Calculated properties

When RuRh4Pt7 (space group P-3m1, No. 164) is calculated with PBEsol, the electronic DOS in a window of about ±0.4 eV centered on the Fermi energy is 1.491 states/eV per atom, the Hill-averaged shear modulus GH is 114.0 GPa, the Young's modulus E in the Hill approximation is 303.0 GPa, the elastic constant C11 is 462.2 GPa, the elastic constant C12 is 229.7 GPa and the elastic constant C13 is 197.5 GPa. When neutral antisite niobium on the molybdenum sublattice (Nb_Mo) (site 2 of 5) in NbWMo14 (space group P4/mmm, No. 123) (cell size N_atoms = 32) is calculated with HSE03, the electronic DOS in a window of about ±0.4 eV centered on the Fermi energy is 0.442 states/eV per atom. When La2TeH4 (space group R-3m) is calculated with MACE-MPA-0 (machine-learned potential), the Hill-averaged shear modulus GH is 39.16 GPa, the Young's modulus E in the Hill approximation is 96.39 GPa, the elastic constant C11 is 134.5 GPa, the elastic constant C12 is 35.76 GPa, the elastic constant C13 is 18.75 GPa and the elastic constant C33 is 123.9 GPa. When the (11-20) surface of MgZr3Rh4 (space group R-3m) (4.6 Å film) is calculated with r2SCAN, the vacuum work function is 3.94 eV. When Rh2Ni5Al7 (space group P2/m, No. 10) is calculated with r2SCAN+rVV10, the electronic DOS in a window of about ±0.4 eV centered on the Fermi energy is 0.426 states/eV per atom. When the (100) surface of Pt5Sn (space group C2/m) (16.7 Å film) is calculated with r2SCAN, the vacuum work function is 5.06 eV. We ran HSE06 on the (100) surface of tetragonal Heusler Rh2CoSb (film thickness 5.9 Å) (remark: doubtful: it includes the strain energy of another functional's geometry) and found that its E_surf is 1.80 J/m^2. We ran r2SCAN on Mo substituting for Zr (15-fold site) in MgZr3N (space group Cmcm) (1 in 18) and found that its cell length a is 3.306 Å, its unit-cell parameter b is 12.23 Å, its length of lattice vector c is 9.120 Å, its doped-site bond distance d_avg, averaged over the 2 nearest neighbours is 2.249 Å and its lattice volume change on a per-atom basis is -1.297 %. We ran PBEsol on the (11-20) surface of CaAg2Se2 (space group P-3m1, No. 164) (film thickness 8.6 Å) and found that its EA is 3.85 eV. When the (010) surface of M-gadolinium niobate (film thickness 16.5 Å) is calculated with r2SCAN, the E_surf is 1.23 J/m^2. We ran optB88-vdW on Y2Pd6B (space group R-3m, No. 166) and found that its electronic DOS in a window of about ±0.2 eV centered on the Fermi energy is 0.413 states/eV per atom. When TaNbO5 (space group Cm, No. 8) is calculated with OFR2 (remark: doubtful: it relaxed to a cell whose proportions differ from the given one's by over 8%), the formation energy per atom is -2.69 eV per atom. We ran r2SCAN on Ti4FeNi (space group P4/mmm) and found that its electronic DOS in a window of about ±0.2 eV centered on the Fermi energy is 0.825 states/eV per atom. When MgCdHg2Te4 (space group R3m) is calculated with HSE06, the calculated Eg (direct) is 0.699 eV. We ran HSE06 on the (100) surface of FePtNi2 (space group I-4m2, No. 119) (film thickness 7.3 Å) and found that its electronic DOS in a window of about ±0.2 eV centered on the Fermi energy is 0.219 states/eV per atom, its electron spin polarization in an energy window around EF is -23.21 % and its max. atomic spin moment ms is 3.529 μB. We ran r2SCAN+SOC on the (10-10) surface of MgCuSb (space group P6_3mc, No. 186) (film thickness 11.2 Å) and found that its calculated energy gap is 0.00 eV.